Calculations on an isolated system of one neutral iron atom and one neutral thallium atom (lowest electronic state found, unrestricted calculation) with scalar-relativistic r2SCAN yield a net number of unpaired spins at a separation of 0.8 Å of 1, a net number of unpaired spins at a separation of 1 Å of 5, a net number of unpaired spins at a separation of 1.1 Å of 5 and a net number of unpaired spins at a separation of 1.2 Å of 5.

Calculations on an isolated system of one neutral rhenium atom and one neutral gold atom (lowest electronic state found, unrestricted calculation) with scalar-relativistic CCSD(T) (remark: unlike r2SCAN's) yield a net number of unpaired spins at a separation of 1.1 Å of 2, a net number of unpaired spins at a separation of 1.4 Å of 0.00 and a net number of unpaired spins at a separation of 1.5 Å of 0.00.

Calculations on an isolated system of one neutral mercury atom and one neutral bismuth atom (lowest electronic state found, unrestricted calculation) with scalar-relativistic PBE0 (remark: unlike r2SCAN's) yield a net number of unpaired spins at a separation of 2.4 Å of 1.

Calculations on an isolated system of one neutral hydrogen atom and one neutral barium atom (lowest electronic state found, unrestricted calculation) with scalar-relativistic r2SCAN (remark: spin-contaminated, so the true ground state's may differ) yield a net number of unpaired spins at a separation of 0.1 Å of 1, a net number of unpaired spins at a separation of 0.125 Å of 1, a net number of unpaired spins at a separation of 0.15 Å of 1, a net number of unpaired spins at a separation of 0.4 Å of 1 and a net number of unpaired spins at a separation of 0.45 Å of 1.

Calculations on an isolated system of one neutral gallium atom and one neutral bromine atom (lowest electronic state found, unrestricted calculation) with scalar-relativistic r2SCAN yield a net number of unpaired spins at a separation of 0.6 Å of 2, a net number of unpaired spins at a separation of 0.7 Å of 0.00, a net number of unpaired spins at a separation of 0.8 Å of 0.00, a net number of unpaired spins at a separation of 0.9 Å of 0.00, a net number of unpaired spins at a separation of 1 Å of 0.00 and a net number of unpaired spins at a separation of 1.1 Å of 0.00.

With scalar-relativistic CCSD(T), we obtain for an isolated system of one neutral cobalt atom and one neutral thallium atom (lowest electronic state found, unrestricted calculation) (remark: unlike r2SCAN's) a net number of unpaired spins at a separation of 0.8 Å of 0.00.

With scalar-relativistic CCSD(T), we obtain for an isolated system of one neutral neon atom and one neutral lutetium atom (lowest electronic state found, unrestricted calculation) (remark: unlike r2SCAN's) a net number of unpaired spins at a separation of 0.7 Å of 3 and a net number of unpaired spins at a separation of 0.8 Å of 3.

With scalar-relativistic r2SCAN, we obtain for an isolated system of one neutral boron atom and one neutral tantalum atom (lowest electronic state found, unrestricted calculation) a net number of unpaired spins at a separation of 1.5 Å of 2, a net number of unpaired spins at a separation of 1.6 Å of 2 and a net number of unpaired spins at a separation of 1.8 Å of 4.

Calculations on an isolated system of one neutral fluorine atom and one neutral neon atom (lowest electronic state found, unrestricted calculation) with scalar-relativistic CCSD(T) (remark: unlike r2SCAN's) yield a net number of unpaired spins at a separation of 0.3 Å of 3 and a net number of unpaired spins at a separation of 0.4 Å of 1.

Calculations on an isolated system of one neutral lithium atom and one neutral iodine atom (lowest electronic state found, unrestricted calculation) with scalar-relativistic r2SCAN yield a net number of unpaired spins at a separation of 0.4 Å of 0.00, a net number of unpaired spins at a separation of 0.45 Å of 0.00, a net number of unpaired spins at a separation of 0.5 Å of 0.00, a net number of unpaired spins at a separation of 0.6 Å of 0.00, a net number of unpaired spins at a separation of 0.7 Å of 0.00 and a net number of unpaired spins at a separation of 0.8 Å of 0.00.

Calculations on an isolated system of one neutral calcium atom and one neutral copper atom (lowest electronic state found, unrestricted calculation) with scalar-relativistic r2SCAN yield a net number of unpaired spins at a separation of 1.8 Å of 1, a net number of unpaired spins at a separation of 2 Å of 1 and a net number of unpaired spins at a separation of 2.2 Å of 1.

Calculations on an isolated system of one neutral scandium atom and one neutral rhodium atom (lowest electronic state found, unrestricted calculation) with scalar-relativistic ωB97M-V (remark: unlike r2SCAN's) yield a net number of unpaired spins at a separation of 0.45 Å of 2 and a net number of unpaired spins at a separation of 0.5 Å of 2.

Calculations on an isolated system of one neutral arsenic atom and one neutral technetium atom (lowest electronic state found, unrestricted calculation) with scalar-relativistic Hartree-Fock (remark: unlike r2SCAN's) yield a net number of unpaired spins at a separation of 1.5 Å of 4, a net number of unpaired spins at a separation of 1.6 Å of 4 and a net number of unpaired spins at a separation of 1.8 Å of 4.

Calculations on an isolated system of one neutral cesium atom and one neutral gold atom (lowest electronic state found, unrestricted calculation) with scalar-relativistic CCSD(T) (remark: unlike r2SCAN's) yield a net number of unpaired spins at a separation of 0.5 Å of 0.00.

With scalar-relativistic LDA, we obtain for an isolated system of one neutral copper atom and one neutral zirconium atom (lowest electronic state found, unrestricted calculation) (remark: unlike r2SCAN's) a net number of unpaired spins at a separation of 0.6 Å of 3.

Calculations on an isolated system of one neutral tellurium atom and one neutral cesium atom (lowest electronic state found, unrestricted calculation) with scalar-relativistic r2SCAN yield a net number of unpaired spins at a separation of 2.8 Å of 1.

Calculations on a free neutral V atom (lowest spin-unrestricted state found) with scalar-relativistic Hartree-Fock yield a net number of unpaired spins of 3.

Calculations on an isolated system of one neutral bromine atom and one neutral ruthenium atom (lowest electronic state found, unrestricted calculation) with scalar-relativistic r2SCAN yield a net number of unpaired spins at a separation of 1.3 Å of 1, a net number of unpaired spins at a separation of 1.4 Å of 1, a net number of unpaired spins at a separation of 1.5 Å of 3, a net number of unpaired spins at a separation of 1.6 Å of 3, a net number of unpaired spins at a separation of 1.8 Å of 3 and a net number of unpaired spins at a separation of 2 Å of 3.

Calculations on an isolated system of one neutral gallium atom and one neutral lutetium atom (lowest electronic state found, unrestricted calculation) with scalar-relativistic r2SCAN yield a net number of unpaired spins at a separation of 1.5 Å of 2, a net number of unpaired spins at a separation of 1.6 Å of 2, a net number of unpaired spins at a separation of 1.8 Å of 2 and a net number of unpaired spins at a separation of 2.4 Å of 2.

With scalar-relativistic r2SCAN, we obtain for an isolated system of one neutral hydrogen atom and one neutral chlorine atom (lowest electronic state found, unrestricted calculation) a net number of unpaired spins at a separation of 0.25 Å of 0.00, a net number of unpaired spins at a separation of 0.3 Å of 0.00, a net number of unpaired spins at a separation of 0.35 Å of 0.00, a net number of unpaired spins at a separation of 0.4 Å of 0.00, a net number of unpaired spins at a separation of 0.45 Å of 0.00 and a net number of unpaired spins at a separation of 0.5 Å of 0.00.

Calculations on an isolated system of one neutral iodine atom and one neutral lutetium atom (lowest electronic state found, unrestricted calculation) with scalar-relativistic r2SCAN (remark: spin-contaminated, so the true ground state's may differ) yield a net number of unpaired spins at a separation of 0.4 Å of 0.00, a net number of unpaired spins at a separation of 1.2 Å of 0.00, a net number of unpaired spins at a separation of 1.3 Å of 0.00 and a net number of unpaired spins at a separation of 1.4 Å of 2.

Calculations on an isolated system of one neutral manganese atom and one neutral iron atom (lowest electronic state found, unrestricted calculation) with scalar-relativistic PBE0 (remark: unlike r2SCAN's) yield a net number of unpaired spins at a separation of 1.2 Å of 1, a net number of unpaired spins at a separation of 1.3 Å of 1 and a net number of unpaired spins at a separation of 1.4 Å of 1.

Calculations on an isolated system of one neutral iron atom and one neutral bismuth atom (lowest electronic state found, unrestricted calculation) with scalar-relativistic MP2 (remark: less sure, as one determinant describes the pair poorly; unlike r2SCAN's) yield a net number of unpaired spins at a separation of 1.5 Å of 5.

Calculations on an isolated system of one neutral sodium atom and one neutral germanium atom (lowest electronic state found, unrestricted calculation) with scalar-relativistic r2SCAN yield a net number of unpaired spins at a separation of 0.45 Å of 1, a net number of unpaired spins at a separation of 0.5 Å of 1, a net number of unpaired spins at a separation of 0.6 Å of 1, a net number of unpaired spins at a separation of 0.7 Å of 1, a net number of unpaired spins at a separation of 0.8 Å of 1 and a net number of unpaired spins at a separation of 0.9 Å of 1.